r2SCAN + Boltzmann transport with a constant mean free path run on CrB-type NbB, after r2SCAN structural relaxation, unit cell with c < a < b (remark: this method missed its lab check) finished: apparent carrier density from the size of the mean Hall coefficient at 295 K = 1.07 ×10²² cm⁻³, Hall mobility at 295 K per nm of mean free path = 4.08 cm²/(V s)
ωB97X-D3(BJ) run on the gas-phase protolysis MoO2Cl2 + CH3CH(CH3)OH → MoO2(CH3CH(CH3)O)Cl + HCl finished: reaction entropy at 298 K and 1 bar = -29.5 J/(mol K), zero-point contribution to the reaction enthalpy = -10.3 kJ/mol
r2SCAN run on amorphous InGaZnO4 (cooled at 3 K/ps), O atom (bonded to 3 In and 1 Ga; 3.34 Å from the defect) at interstitial H (charge +1; as a hydroxyl; nearest metals Zn at 2.4 Å, Zn at 2.5 Å, In at 2.6 Å, In at 2.8 Å and Ga at 3.3 Å) (remark: not checked against measurements; a learned potential made the glass; without the cell's charged background, about 0.2 eV higher per unit of positive charge; with the core hole its sign may differ) finished: initial-state O 1s binding-energy shift (relative to its element's mean in the defect-free film) = 0.56 eV, initial-state O 1s binding-energy shift (relative to the same atom without the defect) = 0.13 eV
r2SCAN+rVV10//rev-vdW-DF2 run on N2 adsorbed on Mo(321) (remark: the same calculation in rev-vdW-DF2 missed its lab check) finished: adsorption energy (negative if bound) = -2.03 eV, formation energy (against NH3(g) and H2(g)) = -0.05 eV
B3LYP-D4/C-PCM run on the second intermediate in the aqueous cleavage of the In-Sb bond of InCl2(H2O)-SbH2 (a cluster model of InSb) by H3PO4, 3 further explicit waters, etchant at 1 mol/L, a path on which the metal first binds the new group; at this point: with the bond whole and a new group other than water on the metal finished: In-Sb distance (bond to the leaving group) = 2.942 Å
rev-vdW-DF2//r2SCAN+rVV10 run on Si(110) surface with H termination, neutral As atom on Si's site, surface cell area 1.25 nm² (remark: r2SCAN+rVV10 missed its lab check) finished: segregation energy from the sixth atomic layer to the top atomic layer (negative if favourable) = 0.42 eV, segregation energy from the sixth atomic layer to the second atomic layer (negative if favourable) = 0.10 eV, segregation energy from the sixth atomic layer to the third atomic layer (negative if favourable) = 0.03 eV, segregation energy from the sixth atomic layer to the fourth atomic layer (negative if favourable) = 0.00 eV, segregation energy from the sixth atomic layer to the top atomic layer, with that site's H gone to the gas as ½ H2 (negative if favourable) = -0.94 eV
a collision-limit estimate on PBE0-D3(BJ) run on the gas-phase reaction SiMe3(NEt2) → SiMe2(NEt2) + Me (remark: not checked against measurements) finished: log10 of an upper bound on the high-pressure rate constant in s⁻¹ (200 °C) = -21.5, log10 of an upper bound on the high-pressure rate constant in s⁻¹ (300 °C) = -14.5, log10 of an upper bound on the high-pressure rate constant in s⁻¹ (400 °C) = -9.6
PBEsol ΔSCF on HSE06 geometries run on SiO2 on the polar planes of GaN, Ga atom (bonded to 1 H at 1.74 Å and 4 N at 1.97 to 2.08 Å; bonded to the added H; 1.2 Å into the GaN from the interface at the N face (000-1) of GaN) at interstitial H (charge -1; 2.0 Å into the GaN from the interface at the N face (000-1) of GaN) in a stack (remark: atoms' shifts narrowly missed their lab check; one small model of the interface) finished: core-level Ga 2p binding-energy shift (relative to the same atom without the defect) = -0.80 eV, initial-state part of the Ga 2p shift (relative to the same atom without the defect) = -0.77 eV, final-state (screening) part of the Ga 2p shift (relative to the same atom without the defect) = -0.03 eV